Calculated properties

* non-crystalline HfO$_{2}$ with 6.7 surface OH groups per square nanometer, reaction MoO2Cl2 → MoO2Cl* + Cl* at a full inhibitor layer of bis(dimethylamino)dimethylsilane (bound by SiMe2(NMe2)2 + H* → SiC4H12N* + C2H7N; 1.7 per nm²), less one molecule per cell,, 1.19 nm² supercell, gas pressure 10 Pa: transition-state theory on r2SCAN+rVV10 (remark: not checked against measurements; from a constrained structure, not a true saddle; in the adsorbed product the ligand only bridges to the surface; no saddle was found; one patch of a glass that a learned potential made; the product can fall back, so it assumes a further step that takes 1 s; with estimated vibrations) log10 of the net rate per site in s⁻¹ at 250 °C, ignoring competing reactions 0.7, log10 of the net rate per site in s⁻¹ at 400 °C, ignoring competing reactions -2.0, log10 of the net rate per site in s⁻¹ at 550 °C, ignoring competing reactions -4.1